Simulation summary

According to GGA-PBEsol, a neutral Ta vacancy (next to 12 Fe, 1 Ga and 3 Nb) in Ta2NbFe8Ga in P3m1 (36-atom cell) (remark: doubtful: the result may have an error that comes from the set-up or the analysis) has a total magnetization of the cell of 28.12 μ_B. According to r²SCAN, a neutral vacant phosphorus site (site 1 of 5) in rhombohedral InGa6P5As2 in R3m, rhombohedral (periodic cell with 42 atoms) (remark: doubtful: the moment doesn't fit the electron count, so bands are partly filled on this k-mesh) has a total magnetization of the cell of 0.875 μ_B and a highest spin moment of any atom of 0.096 μ_B. According to r²SCAN+D3(BJ), a rubidium dopant on a barium site in monoclinic Ba2OsHO6 in Cm, monoclinic (1 out of 10) (remark: not the ground state) has a total magnetization of the cell of 4 μ_B and a highest spin moment of any atom of 0.410 μ_B. According to rev-vdW-DF2, a cadmium dopant on an indium site (site 1 of 2) in trigonal In2Ga2SeTe3 in P3m1, trigonal (1 out of 8) (remark: doubtful: the moment doesn't fit the electron count, so bands are partly filled on this k-mesh) has a total magnetization of the cell of 0.679 μ_B and a highest spin moment of any atom of 0.034 μ_B. According to HSE, neutral fluorine at an interstitial site in orthorhombic BaSrFeO4 in Cmcm, orthorhombic (periodic cell with 28 atoms) has a total magnetization of the cell of 17 μ_B and a highest spin moment of any atom of 3.956 μ_B. At the GGA-PBEsol level, a calcium dopant on a vanadium site in orthorhombic Zn3V2O8 (trizinc divanadate) in Cmce, orthorhombic (1 out of 4) (remark: doubtful: the moment doesn't fit the electron count, so bands are partly filled on this k-mesh) shows a total magnetization of the cell of 2.5 μ_B and a highest spin moment of any atom of 0.661 μ_B. According to TASK, an antimony dopant on a tellurium site (site 1 of 2) in trigonal W2SSeTe2 in P3m1, trigonal (25% Sb-doped) (remark: doubtful) has a total magnetization of the cell of 0.469 μ_B and a highest spin moment of any atom of 0.264 μ_B. At the PBEsol+D3(BJ) level, Pb substituting for Ga (site 1 of 2) in In3Ga2AlN6 in R3 (1 in 4) (remark: doubtful: the moment doesn't fit the electron count, so bands are partly filled on this k-mesh) shows a total magnetization of the cell of 0.875 μ_B and a highest spin moment of any atom of 0.146 μ_B. At the EV93 level, S substituting for Cl in NbCl2BrI in Immm (1 in 12) shows a total magnetization of the cell of 1 μ_B and a highest spin moment of any atom of 0.562 μ_B. At the r²SCAN+D3(BJ) level, an antimony dopant on a lithium site in ferroelectric lithium metaniobate in R3c, rhombohedral (1 out of 8) (remark: doubtful: the moment doesn't fit the electron count, so bands are partly filled on this k-mesh) shows a total magnetization of the cell of 0.741 μ_B and a highest spin moment of any atom of 0.099 μ_B. According to r²SCAN, an indium dopant on a cadmium site (site 4 of 4) in trigonal Cd2ZnS2Te in P3m1, trigonal (6.25% In-doped) (remark: doubtful: the moment doesn't fit the electron count, so bands are partly filled on this k-mesh) has a total magnetization of the cell of 0.778 μ_B and a highest spin moment of any atom of 0.154 μ_B. According to r²SCAN, a sulfur dopant on a chlorine site in cubic K2MnCl6 (potassium hexachloromanganate(IV)) in Fm-3m, cubic (1 out of 24) has a total magnetization of the cell of 13 μ_B and a highest spin moment of any atom of 3.062 μ_B. According to r²SCAN, a neutral Cd vacancy (site 2 of 6) in Cd3ZnS4 in Pm (32-atom cell) (remark: doubtful: the moment doesn't fit the electron count, so bands are partly filled on this k-mesh) has a total magnetization of the cell of 1.515 μ_B and a highest spin moment of any atom of 0.260 μ_B. At the SOGGA level, a copper dopant on a nickel site in monoclinic La2NiPtO6 in C2/m, monoclinic (1 out of 4) (remark: not the ground state) shows a total magnetization of the cell of 6.999 μ_B and a highest spin moment of any atom of 1.445 μ_B. According to r²SCAN, a chlorine dopant on a fluorine site (site 3 of 4) in monoclinic NaVF4 in P21/c, monoclinic (1 out of 32) has a total magnetization of the cell of 16 μ_B and a highest spin moment of any atom of 1.632 μ_B. According to MS0, a neutral indium antisite on the antimony site (site 1 of 3) in monoclinic In3Al4As4Sb3 in Cm, monoclinic (periodic cell with 42 atoms) (remark: doubtful: the moment doesn't fit the electron count, so bands are partly filled on this k-mesh) has a total magnetization of the cell of 1.113 μ_B and a highest spin moment of any atom of 0.158 μ_B. At the GGA-PBEsol level, Mn substituting for Al in RuAl2 in I4/mmm (1 in 32) shows a total magnetization of the cell of 3.932 μ_B and a highest spin moment of any atom of 3.394 μ_B. According to GGA-PBEsol, a germanium dopant on an indium site (site 4 of 8) in trigonal In4P3As in P3m1, trigonal (1 out of 24) (remark: doubtful) has a total magnetization of the cell of 0.370 μ_B and a highest spin moment of any atom of 0.046 μ_B. At the r²SCAN level, a neutral vacant oxygen site in tetragonal Ba5Bi2O2 in P4/mmm, tetragonal (periodic cell with 36 atoms) (remark: doubtful: the moment doesn't fit the electron count, so bands are partly filled on this k-mesh) shows a total magnetization of the cell of 0.623 μ_B and a highest spin moment of any atom of 0.029 μ_B. At the optB88-vdW level, a manganese dopant on an indium site (site 2 of 2) in monoclinic indium orthovanadate in C2/m, monoclinic (1 out of 4) shows a total magnetization of the cell of 4 μ_B and a highest spin moment of any atom of 3.487 μ_B. At the r²SCAN+D4 level, a bromine dopant on a selenium site (site 1 of 4) in triclinic In7GaSe4S4 in P1, triclinic (1 out of 8) (remark: doubtful: the moment doesn't fit the electron count, so bands are partly filled on this k-mesh) shows a total magnetization of the cell of 0.771 μ_B and a highest spin moment of any atom of 0.060 μ_B. According to r²SCAN, Zn substituting for Al in delafossite CuAlO2 in R-3m (1 in 7) has a total magnetization of the cell of 1 μ_B and a highest spin moment of any atom of 0.137 μ_B. According to TASK, a rubidium dopant on a barium site (12-fold site) in trigonal Ba3SrTa2O9 in P-3m1, trigonal (11.1% Rb-doped) has a total magnetization of the cell of 0.994 μ_B and a highest spin moment of any atom of 0.113 μ_B. At the r²SCAN level, Pt substituting for Sc in wolframite-type ScTaO4 in P2/c (12.5% Pt) shows a total magnetization of the cell of 1 μ_B and a highest spin moment of any atom of 0.566 μ_B. According to r²SCAN, Ga substituting for Cd (site 1 of 2) in BeCd3Te4 in I-42m (1 in 15) has a total magnetization of the cell of 0.998 μ_B and a highest spin moment of any atom of 0.227 μ_B. According to DFT-LDA, a mercury dopant on a gallium site (site 2 of 3) in trigonal In5Ga3Se5S3 in P3m1, trigonal (16.7% Hg-doped) (remark: doubtful) has a total magnetization of the cell of 0.002 μ_B and a highest spin moment of any atom of 0.001 μ_B. At the GGA-PBEsol level, a zinc dopant on a germanium site (site 1 of 2) in trigonal Ge3N4 (trigermanium tetranitride) in P31c, trigonal (1 out of 12) shows a total magnetization of the cell of 1.987 μ_B and a highest spin moment of any atom of 0.382 μ_B. At the optPBE-vdW level, C substituting for Se in wurtzite ZnSe in P63mc (1 in 18) (remark: doubtful) shows a total magnetization of the cell of 0.355 μ_B and a highest spin moment of any atom of 0.072 μ_B. At the GGA-PBEsol level, a neutral vacant barium site in orthorhombic BaO8Cl2 in Fddd, orthorhombic (periodic cell with 44 atoms) shows a total magnetization of the cell of 2 μ_B and a highest spin moment of any atom of 0.095 μ_B. At the r²SCAN+D3(BJ)-ATM level, a mercury dopant on an indium site in orthorhombic Mg2InPN4 in Pmn21, orthorhombic (1 out of 8) shows a total magnetization of the cell of 1 μ_B and a highest spin moment of any atom of 0.346 μ_B. According to mBEEF, a manganese dopant on a chromium site in tetragonal Ti2CrIr in P4/mmm, tetragonal (12.5% Mn-doped) (remark: doubtful) has a total magnetization of the cell of 5.579 μ_B. At the rMGGAC level, a phosphorus dopant on an oxygen site (site 1 of 3) in orthorhombic Mg3V2O8 (magnesium orthovanadate) in Cmce, orthorhombic (1 out of 16) shows a total magnetization of the cell of 1 μ_B and a highest spin moment of any atom of 0.377 μ_B.